Computed values

formula; system; theory; remark; result
zinc-blende SiGe; H at an interstitial site, an ordered alloy, charge 0, spin 1/2, about C3v symmetry, nucleus: Ge with 4 Si at 2.38 to 2.41 Å and 1 H at 2.69 Å, 3.86 Å from the atom with the most spin, mean of 3 alike; PBEsol on HSE06 geometries; "this charge is never the stable one; probably depends on the cell's size; sensitive to the k-mesh"; net unpaired spin inside the atomic Voronoi polyhedron 0.013 electrons
single W atom on freestanding 1T-SnS2 monolayer with two S vacancies at nearest sites on opposite faces; -; RPBE on r2SCAN+rVV10 geometries; "the same calculation in r2SCAN+rVV10 missed its lab check; a lower state that displaces an atom of the sheet isn't counted"; "−ΔE_ads at the most stable site, relative to the free atom 5.98 eV; lowest-energy-site energy with respect to an adatom on the pristine monolayer -0.78 eV"
the aqueous cleavage of the In-As bond of In(OH)2(H2O)-AsH2 (a cluster model of InAs) by acid hydrolysis with H3O⁺; 3 further explicit waters, etchant at 1 mol/L, hydrolysis; ωB97M-V/SMD//B3LYP-D4; "this method missed its lab check; the metal has fewer neighbors than in many solids, so may react far more easily than its film; the metal may hold too few waters; ωB97M-V's barriers on metals are below measured ones"; "Gibbs free energy barrier at 25 °C (largest rise from the reactants or any preceding minimum) 105.7 kJ mol⁻¹; log10 of the Eyring rate constant per bond (s⁻¹) at 25 °C and 1 M etchant -5.7"
short-circuited Rh(110)/Hf0.5Zr0.5O2(001)/Rh(110) capacitor with a polar Pca2_1 film; 8 cation planes thick, ordered alloy, fcc Rh strained to fit the film, abrupt single-domain model, polarization counted from cubic fluorite, polarized from bottom to top, with one O vacancy in the outermost layer at the bottom interface, one per 79 Å², neutral cell, planes counted from the interface that the polarization points away from; r2SCAN+rVV10; not checked against measurements; "PDOS of cation plane 1 at the Fermi level 0.065 per eV per cation; PDOS of cation plane 2 at the Fermi level 0.0046 per eV per cation; PDOS of cation plane 3 at the Fermi level 0.00026 per eV per cation; PDOS of cation plane 4 at the Fermi level 1.8e-05 per eV per cation; PDOS of cation plane 5 at the Fermi level 3.1e-05 per eV per cation; PDOS of cation plane 6 at the Fermi level 0.00040 per eV per cation"
perovskite phase of SrTiO3; (110) film clamped to the lattice of LaNiO3, space group Imma, pseudocubic axes a ≤ b, single domain at 0 K and fixed strain; LDA; "the same calculation in r2SCAN+rVV10 missed its lab check; functionals disagree over twofold along one direction; functionals disagree on whether it's polar; omits the quantum motion that keeps real SrTiO3 non-polar"; "average total (electronic + ionic) dielectric constant 333; through-thickness static relative permittivity 479; total (electronic + ionic) dielectric constant along a 448; ε_b(0) 468; total (ionic + electronic) dielectric constant in the c direction 83.3"
Al(CH3CH(CH2)CH3)2(Me-amd) on Al/Co-terminated CoAl(110); Me-amd: N,N'-dimethylacetamidinate; rev-vdW-DF2; "this method missed its lab check; the program warned about an electronic state"; "adsorption energy (negative values indicate binding) -2.12 eV; formation energy referenced to solid Al and gas-phase CH4, NH3 and H2 6.32 eV"
a (111) superlattice of perovskite SrTiO3 and SrSnO3; 2 and 2 cation planes in turn, stress-free, space group Pc, pseudocubic axes a ≤ b ≤ c; LDA; "the same calculation in r2SCAN+rVV10 missed its lab check; omits the quantum motion that keeps real SrTiO3 non-polar"; "frequency of the soft mode polarized along a 148 cm^-1; soft-mode frequency along the b axis 194 cm^-1; polar soft-mode frequency ω_SM along c 194 cm^-1; soft-mode fraction of the ionic dielectric constant along a 0.11; fractional soft-mode contribution to ε_ion along b 0.16; soft-mode fraction of the ionic dielectric constant along c 0.16"
H_i close to the Si(001)–Si4O5N2 boundary; depth of 1.9 Å in amorphous Si4O5N2 from interface 2, 1 N neighbor(s) in charge state +1, 1 Si neighbor(s) in charge state -1; HSE06; "one site in one model; a metastable level; its depth differs with its charge; this method missed its lab check; includes rebonding"; ΔQ (0/-1) 9.4 amu^½ Å